Within BLYP, Ti incorporated on the Mg sublattice in GeMg2O4 in I41/amd, No. 141 (1-in-8 replacement) (remark: doubtful: it includes the strain energy of another functional's geometry) is found to have an energy of substitution of 1.1 eV. Al substituting for Zn (site 5 of 6) in Cd2Zn6S5Te3 in P3m1 (1 in 18) was studied in SevenNet-l3i5+D3(BJ) (machine-learned potential), where its energy of substitution equals -0.4 eV. I incorporated on the S sublattice in Hg2STe in I-42d, No. 122 (1-in-8 replacement) was studied in r2SCAN, where its energy of substitution equals 0.1 eV. Sb incorporated on the Si sublattice (4-fold site) in AlCa2Ni4Si3 in C222, No. 21 (1-in-9 replacement) was studied in HSE06 (remark: doubtful: the cells may differ in a second way, such as a distortion that only some of them made, so their differences needn't come from the stated change), where its energy of substitution equals -0.2 eV.